Simulation summary

compound; space group; functional; remark; formation energy [eV/atom]
ordered NbAs₀.₃₇₅P₀.₆₂₅; Pmm2; r2SCAN+SOC; doubtful: it includes the strain energy of another functional's geometry; -0.98
ordered AlAs₀.₄Sb₀.₆; Cm; DFT (PBEsol); -; -0.23
NiLaCa₂; P4mm; MACE-MPA-0 (machine-learned potential); -; -0.09
α-IrLi₂O₃; -; DFT-LDA; doubtful: it includes the strain energy of another functional's geometry; -1.76
Sc6Ru3Ir2; Immm; DFT (PBEsol); -; -0.63
MoScO₂; R3̄m; HSE06 hybrid DFT; doubtful: it includes the strain energy of another functional's geometry; -2.11
Pt₆Co₇; R3̄m; r2SCAN meta-GGA; -; -0.11
ScSbSe; P4/nmm; r2SCAN meta-GGA; -; -1.25